Task: estimate the DFT (r2SCAN) result for Ba2Ca2GeSbF [I4mm].
Answer: formation energy -1.7 eV per atom

Q: What does DFT (PBE) give for Cu2ScY [No. 225]?
A: The formation energy is -0.2 eV per atom.